Computed values

- gas-phase dissociative electron attachment e⁻ + PH(NMe2) → PH + NMe2⁻: ωB97M-V//ωB97X-D3(BJ) (remark: not checked against measurements) thermochemical reaction threshold ΔE(0 K) 2.53 eV
- gas-phase dissociative electron attachment e⁻ + Pt(acac) → Pt⁻ + acac, acac: acetylacetonato: PBE0-D3(BJ)//ωB97X-D3(BJ) (remark: not checked against measurements) thermochemical reaction threshold ΔE(0 K) 0.95 eV
- gas-phase reaction e + HfF3(NH2) → HfF2(NH2) + F⁺ + 2e: CCSD(T)//ωB97X-D3(BJ) (remark: not checked against measurements) thermochemical reaction threshold ΔE(0 K) 24.25 eV
- dipolar dissociation (DD) channel e + NiPr → H⁻ + [(CH3)2CN]⁺ + e (gas phase, rearranged cation), parent molecule: isopropylnitrene: B2GP-PLYP-D3(BJ)//ωB97X-D3(BJ) (remark: not checked against measurements) thermochemical reaction threshold ΔE(0 K) 6.72 eV
- gas-phase dissociative ionization e⁻ + Al(vinyl)Cl → AlCl + C2H3⁺ + 2 e⁻: ωB97M-V//ωB97X-D3(BJ) (remark: not checked against measurements) thermochemical reaction threshold ΔE(0 K) 10.10 eV
- gas-phase electron-impact dissociative ionization e + WF4(OH) → WF3(OH)⁺ + F + 2e: PBE0-D3(BJ)//ωB97X-D3(BJ) (remark: not checked against measurements) thermochemical reaction threshold ΔE(0 K) 12.99 eV
- gas-phase dissociative ionization e⁻ + BMe(NH3) → BMe⁺ + NH3 + 2 e⁻: ωB97M-V//ωB97X-D3(BJ) (remark: not checked against measurements) thermochemical reaction threshold ΔE(0 K) 9.10 eV
- gas-phase ion-pair formation e⁻ + AlMe2(hfac) → AlMe(hfac)⁺ + CH3⁻ + e⁻, hfac: hexafluoroacetylacetonato: r2SCAN-D4//ωB97X-D3(BJ) (remark: not checked against measurements) thermochemical reaction threshold ΔE(0 K) 9.54 eV
- gas-phase dissociative electron attachment e⁻ + SiF3(acac) → SiF2(acac)⁻ + F, acac: acetylacetonato: PBE0-D3(BJ)//ωB97X-D3(BJ) (remark: not checked against measurements) thermochemical reaction threshold ΔE(0 K) 4.59 eV
- the gas-phase dissociative electron attachment e⁻ + C2H6 → CH3⁻ + CH3, parent molecule: ethane: CCSD(T)//ωB97X-D3(BJ) (remark: not checked against measurements) thermochemical reaction threshold ΔE(0 K) 3.72 eV
- EI fragmentation P(OH)2 + e⁻ → [OH]⁺ + P(OH) + 2e⁻ (gas phase): PBE0-D3(BJ)//ωB97X-D3(BJ) (remark: not checked against measurements) thermochemical reaction threshold ΔE(0 K) 16.94 eV
- reaction C2F2(g) + e⁻ → CF⁺(g) + CF(g) + 2e⁻, parent molecule: difluoroacetylene: CCSD(T)//ωB97X-D3(BJ) thermochemical reaction threshold ΔE(0 K) 13.92 eV
- gas-phase dissociative ionization e⁻ + GeH2(NMe3) → GeH(NMe3)⁺ + H + 2 e⁻: r2SCAN-D4//ωB97X-D3(BJ) (remark: not checked against measurements) thermochemical reaction threshold ΔE(0 K) 9.07 eV
- gas-phase dissociative ionization e⁻ + InH2(NHMe) → InH2 + NHMe⁺ (rearranged) + 2 e⁻: r2SCAN-D4//ωB97X-D3(BJ) (remark: not checked against measurements) thermochemical reaction threshold ΔE(0 K) 8.92 eV
- electron-attachment-induced fragmentation of vapor-phase CrOBr2 into CrBr2⁻ and neutral O: PBE0-D3(BJ)//ωB97X-D3(BJ) (remark: not checked against measurements) thermochemical reaction threshold ΔE(0 K) 1.65 eV
- gas-phase reaction e + RhF(CO)3 → Rh(CO)3 + F⁺ + 2e: r2SCAN-D4//ωB97X-D3(BJ) (remark: not checked against measurements) thermochemical reaction threshold ΔE(0 K) 21.84 eV
- gas-phase dissociative electron attachment e⁻ + ZrCl3(NMe2) → ZrCl3 + NMe2⁻: PBE0-D3(BJ)//ωB97X-D3(BJ) (remark: not checked against measurements) thermochemical reaction threshold ΔE(0 K) 3.37 eV
- capture of a free electron by vapor-phase Rh(CO)2(NO) with dissociation to Rh(CO)2⁻ + NO: r2SCAN-D4//ωB97X-D3(BJ) (remark: not checked against measurements) thermochemical reaction threshold ΔE(0 K) 0.10 eV
- the gas-phase dissociative ionization e⁻ + HOBr → OH⁺ + Br + 2 e⁻: r2SCAN-D4//ωB97X-D3(BJ) (remark: not checked against measurements) thermochemical reaction threshold ΔE(0 K) 15.04 eV
- the gas-phase dissociative ionization e⁻ + SeOBr → SeBr + O⁺ + 2 e⁻: r2SCAN-D4//ωB97X-D3(BJ) (remark: not checked against measurements) thermochemical reaction threshold ΔE(0 K) 17.81 eV
- gas-phase dissociative electron attachment e⁻ + TaCl(NMe2) → TaCl⁻ + NMe2: CCSD(T)//ωB97X-D3(BJ) (remark: not checked against measurements; a ground state's spin is unsure) thermochemical reaction threshold ΔE(0 K) 3.14 eV
- the gas-phase dissociative ionization e⁻ + SbHBr → SbH⁺ + Br + 2 e⁻: B2GP-PLYP-D3(BJ)//ωB97X-D3(BJ) (remark: not checked against measurements) thermochemical reaction threshold ΔE(0 K) 11.20 eV
- EI fragmentation W(C6H6)(CO)3 + e⁻ → [CO]⁺ + W(C6H6)(CO)2 + 2e⁻ (gas phase): B2GP-PLYP-D3(BJ)//ωB97X-D3(BJ) (remark: not checked against measurements) thermochemical reaction threshold ΔE(0 K) 16.75 eV
- gas-phase dissociative electron attachment e⁻ + HfCpMe3 → HfMe3 + Cp⁻: ωB97M-V//ωB97X-D3(BJ) (remark: not checked against measurements) thermochemical reaction threshold ΔE(0 K) 3.01 eV
- gas-phase ion-pair dissociation e⁻ + SnF(OH) → Sn(OH)⁺ + F⁻ + e⁻: r2SCAN-D4//ωB97X-D3(BJ) (remark: not checked against measurements) thermochemical reaction threshold ΔE(0 K) 8.84 eV
- the gas-phase dissociative ionization e⁻ + CoF(CO) → Co(CO)⁺ + F + 2 e⁻: CCSD(T)//ωB97X-D3(BJ) (remark: not checked against measurements) thermochemical reaction threshold ΔE(0 K) 12.51 eV
- dissociative electron attachment to gas-phase COBr2 yielding Br⁻ and COBr: ωB97M-V//ωB97X-D3(BJ) (remark: not checked against measurements) thermochemical reaction threshold ΔE(0 K) -0.95 eV
- the gas-phase ion-pair formation e⁻ + Ir(O)H → IrH⁺ + O⁻ + e⁻: PBE0-D3(BJ)//ωB97X-D3(BJ) (remark: not checked against measurements) thermochemical reaction threshold ΔE(0 K) 12.06 eV
- gas-phase dissociative ionization e⁻ + CoMe2 → CoMe + CH3⁺ + 2 e⁻: B2GP-PLYP-D3(BJ)//ωB97X-D3(BJ) (remark: not checked against measurements; spin-contaminated; an electronic state is unsure) thermochemical reaction threshold ΔE(0 K) 12.22 eV
- gas-phase electron-impact dissociative ionization e + SO2Cl → SO2⁺ + Cl + 2e: PBE0-D3(BJ)//ωB97X-D3(BJ) (remark: not checked against measurements) thermochemical reaction threshold ΔE(0 K) 12.97 eV
- the gas-phase dissociative electron attachment e⁻ + GaH2(NEt2) → GaH2 + NEt2⁻: r2SCAN-D4//ωB97X-D3(BJ) (remark: not checked against measurements) thermochemical reaction threshold ΔE(0 K) 2.56 eV
- the gas-phase ion-pair formation e⁻ + MoCpH(CO)3 → MoH(CO)3⁺ + Cp⁻ + e⁻: ωB97M-V//ωB97X-D3(BJ) (remark: not checked against measurements) thermochemical reaction threshold ΔE(0 K) 10.35 eV